crystal & space group & method & calculated band-gap energy [eV] \\
\hline
CaGaAsO & P63mc & DFT (LDA) & 1.50 \\
Ta$_{2}$NbIn & P4/mmm & WC & 0.00 \\
SrZrN$_{2}$ & R$\bar{3}$m & DFT-HSE06 & 1.16 \\
IrRhCu$_{2}$ & P4mm & revTPSS & 0.00 \\
Mg$_{6}$AuZn & I4/mmm & DFT-PBEsol & 0.00 \\
HgB$_{2}$C$_{8}$N$_{8}$ & P$\bar{3}$m1 & DFT-r2SCAN & 5.08 \\
Hg2Zn3SeTe4 & R3m & AM05 & 0.00 \\
VFeF$_{6}$ & R$\bar{3}$ & DFT-HSE06 & 2.48 \\